{"formula": "In8SnPb", "sg": "C2/m", "case": "-0.8% biaxial strain in the (010) plane", "xc": "HSE12s", "computed band gap Eg [eV]": 0.00}
{"formula": "Hf4BN3", "sg": "Pm-3m", "xc": "DFT (r2SCAN)", "theoretical density [g/cc]": 13.16, "average nearest-neighbor distance ⟨dNN⟩ [Å]": 2.296, "cell length a [Å]": 4.591, "avg. NN distance at the Hf site (6 neighbors) [Å]": 2.296}
{"formula": "Al2TeSe4", "sg": "I4/m", "case": "at 1 GPa", "xc": "hybrid DFT (HSE06)", "computed band gap Eg [eV]": 2.21}
{"formula": "TaNbCu3In3", "sg": "P4mm", "xc": "hybrid DFT (HSE06)", "computed band gap Eg [eV]": 0.00}
{"formula": "sodium thiophosphate", "sg": "Pmn21", "case": "on the lattice of Ag3PS4", "xc": "MACE-MPA-0 (machine-learned potential)", "softest optical mode frequency at q = 0 (negative if unstable) [1/cm]": 52.45}
{"formula": "HgMn3STe3", "sg": "C2", "xc": "MACE-MPA-0 (machine-learned potential)", "average volume per atom [Å³ per atom]": 31.3}
{"formula": "BiSb3S4Te2", "sg": "Cm", "case": "+1% uniaxial strain along [010]", "xc": "rVV10", "computed band gap Eg [eV]": 0.54}
{"formula": "Co2NiSi3P6", "sg": "C2", "xc": "DFT (r2SCAN)", "mean density of states in a window of roughly ±0.4 eV centred on EF [states/eV per atom]": 0.461, "maximum zone-centre phonon frequency ω_max of the modelled cell [1/cm]": 524.8, "E_mix (ref. NiSiP2 and CoSiP2, both P-4m2) [meV per atom]": 2.555}